DFT results

When As substituting for N (next to 1 Al, 1 Ga and 2 In) in InGa2Al3N6 in Pm (1 in 12) is calculated with HSEsol, the computed widest gap near the Fermi level is 0.876 eV and the computed gap between filled and empty levels is 0.876 eV.
We ran PBEsol on a (001)-oriented film of Cu3Al2 (thickness ≈ 10 Å, indexed as {103} in the underlying tetragonal cell, Co substituted for the outermost Al) and found that its work function is 4.64 eV.
We ran PBE on the (0 1 0) face of monoclinic AlGa5As6 in Cm (12.2-Å-thick slab) and found that its mean distance to the nearest neighbour is 2.480 Å, its distance between the film's outermost nuclei is 10.68 Å and its shortest distance between two atoms is 2.464 Å.
When Ta2NbSi6 in C222 is calculated with LDA (remark: doubtful: it includes the strain energy of another functional's geometry), the formation energy is -0.60 eV per atom.